DFT (LDA) predicts that MnFePdNi$_{9}$ [#99] (remark: doubtful: it includes the strain energy of another functional's geometry) has a ΔE$_{f}$ of -0.01 eV/atom.

r²SCAN+D3(BJ)-ATM gives Cu$_{2}$AlGaO$_{4}$ [#166] a ΔE$_{f}$ of -1.90 eV/atom.

DFT-PBEsol predicts that Pb$_{2}$CdSn$_{2}$S$_{5}$ [#160] has a ΔE$_{f}$ of -0.50 eV/atom.

DFT-r2SCAN gives Zr$_{4}$InBi [#65] a ΔE$_{f}$ of -0.33 eV/atom.